Calculated properties

## free-standing 2H-WS₂ monolayer with P at the W site
r2SCAN+rVV10 results
remark: a lower bound, as the guest's own compounds aren't counted; not checked against measurements
formation energy when neutral (W-rich, with P from black P): 5.33 eV
formation energy when neutral (S-rich, with P from black P): 2.78 eV